Computed values

With HSE06, we obtain for the Ga$_{4}$AlN$_{2}$P$_{3}$(11$\bar{2}$0) surface (R3m) (5.4 Å film) an ionisation energy of 5.8 eV.

Calculations on the InB$_{2}$P$_{2}$As(11$\bar{2}$0) surface (P3m1) (7.0 Å film) with PBEsol yield an ionisation energy of 5.0 eV.

With r2SCAN, we obtain for the BeTl$_{2}$GeTe$_{4}$(001) surface (I$\bar{4}$2m) (13.1 Å film) an ionisation energy of 4.9 eV.

Calculations on the GaSiO$_{3}$(11$\bar{2}$0) surface (P$\bar{3}$1m) (4.7 Å film) with r2SCAN (remark: doubtful: the cells may differ in a second way, such as a distortion that only some of them made, so their differences needn't come from the stated change) yield an ionisation energy of 7.4 eV.